Calculations on the gas-phase dissociative electron attachment e⁻ + SiMe3(NC4H8) → SiMe2(NC4H8) + CH3⁻ (ligand: pyrrolidino) with B2GP-PLYP-D3(BJ)//ωB97X-D3(BJ) (remark: not checked against measurements) yield a thermochemical threshold at 0 K of 3.82 eV.